{"formula": "Hg2SiSe4", "sg": "I-42m", "case": "on the lattice of Hg2SiS4", "xc": "DFT-PBEsol", "elastic stiffness constant C33 [GPa]": 60.19, "elastic stiffness constant C44 [GPa]": 19.99, "ν_VRH": 0.392, "longitudinal sound velocity vl (polycrystalline) [km s⁻¹]": 3.119, "transverse elastic wave velocity in the polycrystal [km s⁻¹]": 1.314, "Debye temperature ΘD from the average sound velocity [K]": 153.2}
{"formula": "Na2Cu2CaBi2", "sg": "R-3m", "xc": "DFT-PBEsol", "elastic stiffness constant C33 [GPa]": 39.44, "elastic stiffness constant C44 [GPa]": 19.46, "ν_VRH": 0.235, "longitudinal sound velocity vl (polycrystalline) [km s⁻¹]": 3.277, "transverse elastic wave velocity in the polycrystal [km s⁻¹]": 1.930, "Debye temperature ΘD from the average sound velocity [K]": 219.9}